Computed values

cubic ordered AlSb0.125As0.875 [F-43m, cubic], Cr at an interstitial site (Cr_i), alloy with an ordered atomic arrangement | DD-RSH-CAM | distance from the Cr atom to its nearest neighbour, Al (charge +2) 2.70 Å | distance from the Cr atom to its nearest neighbour, As (charge +1) 2.56 Å